## Ca4Ru intermetallic (space group Ibam)
r2SCAN+rVV10 results
field gradient Vzz (Ru): -11.2 ×10²¹ V/m²
field gradient's asymmetry (Ru): 0.01
quadrupole coupling size (Ru): 124 MHz
highest NQR line (Ru): 37.3 MHz

## hafnium titanium indium carbide HfTiInC (space group P-3m1)
r²SCAN results
plasma frequency: 3.82 eV
rms Fermi velocity: 5.87 ×10⁵ m/s
resistivity times mean free path: 20.6 ×10⁻¹⁶ Ω m²
lowest plasma frequency: 1.73 eV
highest plasma frequency: 4.51 eV
resistivity times mean free path along best axis: 15.0 ×10⁻¹⁶ Ω m²

## YPd2Ga intermetallic (space group P63/mmc)
r²SCAN results
plasma frequency: 5.21 eV
rms Fermi velocity: 6.00 ×10⁵ m/s
resistivity times mean free path: 11.8 ×10⁻¹⁶ Ω m²
lowest plasma frequency: 4.22 eV
highest plasma frequency: 5.64 eV
resistivity times mean free path along best axis: 10.4 ×10⁻¹⁶ Ω m²

## Ni5SiS2 (space group I4/mmm)
r2SCAN+rVV10 results
reflectance (450 nm): 58 %
reflectance (550 nm): 59 %
reflectance (633 nm): 61 %
reflectance (650 nm): 60 %